Calculated properties

Task: estimate the r2SCAN result for TmPdGa2 (Cmcm).
Answer: mean Bader charge (Tm) 1.61 e, mean Bader charge (Pd) -1.18 e and mean Bader charge (Ga) -0.22 e

Task: estimate the r2SCAN result for Ca2Ni4PdAs3 (P-4m2, no. 115).
Answer: mean Bader charge (Ca) 1.41 e, mean Bader charge (Ni) -0.10 e, mean Bader charge (Pd) -0.48 e and mean Bader charge (As) -0.64 e

Q: What does r²SCAN+rVV10 give for Cs4KCuSb2 (R-3m, no. 166)?
A: The mean Bader charge (Cs) is 0.64 e, the mean Bader charge (K) is 0.77 e, the mean Bader charge (Cu) is -0.34 e and the mean Bader charge (Sb) is -1.50 e.

Task: estimate the r²SCAN+U result for ZnNi2WO6 (R3, no. 146).
Answer: mean Bader charge (Zn) 1.39 e, mean Bader charge (Ni) 1.35 e, mean Bader charge (W) 3.18 e and mean Bader charge (O) -1.21 e